Compound, Symmetry, Case, Theory, Remark, Result
OH-terminated α-cristobalite SiO₂(101) with 4.9 single Si-OH groups per nm², -, "band of the Si-O stretch of OH bonded to Si (mixed with the bend of OH bonded to Si; motion of the slab's own bonds; 5 modes per cell) at the reacting site before the step O-H* + HfCp(NMe2)3 → O-Hf(NMe2)3* + CpH, 1.6 nm² per periodic cell", DFT-PBEsol, not checked against measurements, "infrared intensity (per cell, field normal to the surface) 300 km/mol"
monoclinic HfO2, P21/c, "C on O's site next to S on O's site, charge -1, spin 1/2, on the O site with 4 Hf at a mean 2.20 Å and the O site with 3 Hf at a mean 2.08 Å, about C1 symmetry, nucleus: Hf with 6 O at 2.08 to 2.31 Å and 1 C at 2.17 Å, 2.17 Å from the atom with the most spin", DD-PBE0 on HSE06 geometries, this charge is never the stable one, net spin on the atom (in its Voronoi cell) 0.091 electrons